Computed values

| formula | space group | experimental value | method | E_f [eV atom⁻¹] |
|---|---|---|---|---|
| CdNiO2 | Fd-3m | - | r2SCAN+U | -1.2 |
| LiAuSn | F-43m | - | r²SCAN | -0.4 |
| trigonal BiPoI | P3m1 | - | r2SCAN+rVV10 | -0.4 |
| alphaII-VO(PO4) | - | VO(PO4) (phase not stated): formation enthalpy = -1658.5 kJ/mol (298 K) | r2SCAN+rVV10 | -2.5 |
| tetragonal Pb4ZnO5 | I-4 | - | r²SCAN | -1.1 |
| NbSi | Cmcm | - | r²SCAN | -0.6 |
| cubic LaPtSb | F-43m | - | r²SCAN | -1.3 |
| orthorhombic HfNCl | Pmmn | - | HSE06+D3 | -2.0 |